Computed values

DFT (LDA) predicts that Mg replacing Sn in D019 Ti3Sn (1 out of 6) has a density of states within about 0.4 eV of the Fermi energy of 1.156 states/eV per atom. DFT-r2SCAN predicts that LaRh2B2N in I4/mmm has a density of states within about 0.2 eV of the Fermi energy of 0.161 states/eV per atom. DFT-HSE06 predicts that a neutral S vacancy (next to 2 La and 4 Y) in La3Y5S8 in R-3m (32-atom cell) has a density of states within about 0.4 eV of the Fermi energy of 0.401 states/eV per atom. DFT-PBEsol predicts that a neutral P interstitial in PdMoP2 in P63/mmc (32-atom cell) has a density of states within about 0.4 eV of the Fermi energy of 0.356 states/eV per atom. PET-OMat-S (machine-learned potential) predicts that In substituting for Zn in Cu2ZnSiS4 in Pmn21 (1 in 4) has a substitution energy of 1.29 eV. r2SCAN+D3(BJ)+SOC predicts that Mg2YAs2(10-11) in P-3m1 (film thickness 13.1 Å) has a density of states within about 0.2 eV of the Fermi energy of 0.330 states/eV per atom. DFT-r2SCAN predicts that ordered AlP0.5As0.5 in Pmn2_1 has a calculated VBM–CBM gap of 2.01 eV. HISS gives Pb4O2SBr2(010) in C2/m (film thickness 4.1 Å) a calculated E_g^dir of 3.429 eV. DFT-r2SCAN gives Rh replacing Ir in YIrAsO in P4/nmm (1 out of 8) a lattice parameter a of 4.004 Å, a c lattice constant of 8.154 Å, a doped-site bond distance d_avg, averaged over the 4 nearest neighbours of 2.450 Å and an atomic volume change ΔΩ/Ω_0 of -0.047 %. DFT-PBEsol predicts that an isolated sheet of TaGaOCl4 in C2 (1 layer thick) has a conduction-band effective mass of 0.67 m0. DFT-HSE06 gives neutral Se on the S site (next to 4 Cd) in ordered Mg0.25Cd0.75S0.5Se0.5 in Amm2 (32 atoms/cell) an average outward relaxation of the first-neighbor shell around the defect of 0.084 Å and a maximum host-atom displacement of 0.092 Å. DFT-HSE06 gives neutral S on the Hg site (site 2 of 3) in ordered Mg0.125Cd0.125Hg0.75S in P-42m (32 atoms/cell) an average outward relaxation of the first-neighbor shell around the defect of -0.037 Å and a maximum host-atom displacement of 1.144 Å. DFT-HSE06 predicts that CdTe(101) in P4_2/mnm (film thickness 11.9 Å) has an ionisation energy of 5.89 eV. In experiments on CdTe (F-43m), the ionisation energy is 5.78 eV. DFT-r2SCAN predicts that Nb replacing Ti in Cu3Au-type TiPt3 (1 out of 8) has a substitution energy of 1.34 eV. vdW-DF-cx gives Nb substituting for Pt (site 1 of 2) in VPt3S8 in P-3m1 (1 in 9) a density of states within about 0.4 eV of the Fermi energy of 0.445 states/eV per atom and a maximum atom-resolved spin moment of 1.174 μ_B. DFT (LDA) predicts that Al(001) in P4_132 (film thickness 8.7 Å) (remark: doubtful: it includes the strain energy of another functional's geometry) has an E_surf of 1.02 J m-2. In the lab, Al (Fm-3m) shows a mean surface energy of 0.98 J/m² (crystal-vapor). DFT-r2SCAN predicts that NbRu2NiAl2(010) in Amm2 (film thickness 6.3 Å) has a mean nearest-neighbour distance of 2.545 Å, a film thickness (nucleus to nucleus) of 4.407 Å and a shortest interatomic distance of 2.458 Å. HSE12s predicts that vanadium replacing Mn in MnAl in Pm-3m (1 out of 16) has a density of states within about 0.4 eV of the Fermi energy of 0.308 states/eV per atom, a spin polarisation near the Fermi level of -23.34 %, a cell spin magnetic moment of 61.47 μ_B and a maximum atom-resolved spin moment of 4.226 μ_B. DFT-r2SCAN predicts that La8Zn(110) in I4/mmm (film thickness 22.6 Å) has a mean nearest-neighbour distance of 3.298 Å, a film thickness (nucleus to nucleus) of 20.01 Å and a shortest interatomic distance of 3.078 Å. DFT-r2SCAN predicts that the (001) surface of Ti6CoCu5 in C2/m (18.9 Å film) has a density of states within about 0.2 eV of the Fermi energy of 0.807 states/eV per atom, a spin polarisation near the Fermi level of 22.10 % and a maximum atom-resolved spin moment of 1.557 μ_B. MACE-MPA-0 (machine-learned potential) gives V4Mo4Cr in I4/mmm a lowest Γ-point phonon frequency excluding acoustic modes (imaginary reported as negative) of 162.1 cm-1. DFT-HSE06 predicts that the neutral Cl self-interstitial in Cs2BiCl5 in I4mm (32-site supercell, all Δμ = 0 relative to the elemental phases) has a defect formation enthalpy ΔH_f of 0.18 eV. optB88-vdW predicts that TlCdCrCl6 in P312 has a total magnetic moment per atom of 0.33 Bohr magnetons per atom. OFR2 gives a neutral vacant F site (10-fold site) in SrPb2F6 in Immm (36-site supercell, all Δμ = 0 relative to the elemental phases) (remark: doubtful: it includes the strain energy of another functional's geometry) a defect formation enthalpy ΔH_f of 5.40 eV.